Simulation summary

When a C–H defect pair (C_Si–H_i) in beta-silicon nitride (charge 0, spin 1/2, about Cs symmetry, nucleus: N with 1 C at 1.44 Å and 2 Si at 1.77 Å, 1.44 Å from the atom with the most spin) is calculated with HSE06 (remark: this charge is never the stable one), the principal ¹⁴N hyperfine value (smallest in size) is -6.43 MHz, the principal ¹⁴N hyperfine value (middle in size) is -6.64 MHz, the principal ¹⁴N hyperfine value (largest in size) is 6.80 MHz and the core-polarization part of the isotropic ¹⁴N hyperfine coupling is -3.38 MHz.